one Ni atom on a free-standing GaSe monolayer missing one Se atom from its upper face
functional: HSE06+rVV10 on r2SCAN+rVV10 geometries
remark: not checked against measurements; a trap on the path costs more to leave; from below, a trap on the path costs more to leave
through-layer migration barrier for an atom landing on the upper face, relative to its landing site: 1.36 eV
activation energy for passing through the sheet from below, starting from the landing site: 0.27 eV

isolated Ti⁰–Ta⁰ atom pair, most stable electronic state found within the spin-unrestricted approach
functional: scalar-relativistic Hartree-Fock
remark: unlike r2SCAN's
Nα − Nβ at R = 1.4 Å: 3
Nα − Nβ at R = 1.5 Å: 3
Nα − Nβ at R = 1.6 Å: 3

wz-Al0.67Sc0.33N with a cation-site Ga concentration of 8.33%, (0001) thin film under -3% biaxial strain, one quasirandom Al28Sc16Ga4N48 supercell, monodomain state
functional: DFT (r2SCAN)
remark: not checked against measurements
elastic stiffness constant C11: 335 GPa
elastic stiffness constant C12: 168 GPa
elastic stiffness constant C13: 136 GPa
elastic stiffness constant C33: 298 GPa
elastic stiffness constant C44: 76 GPa

polar orthorhombic HfO2 in Pca21, No. 29, vacancy on the O sublattice, lowest-energy configuration for each charge state
functional: hybrid DFT (HSE06)
remark: the supercell may bias an open shell's anisotropy; its two charges lie on unlike sites or axes; not checked against measurements
ε(+1/0) − E_VBM at ΔV/V = -1.5% (hydrostatic): 3.859 eV
ε(+1/0) − E_VBM at ΔV/V = +1.5% (hydrostatic): 3.906 eV
ε(+1/0) − E_VBM at -2% biaxial (001) strain: 3.912 eV
CTL (+1/0) referenced to the valence band edge at -1% strain, uniaxial loading along [100]: 3.871 eV
CTL (+1/0) referenced to the valence band edge at +1% strain, uniaxial loading along [100]: 3.890 eV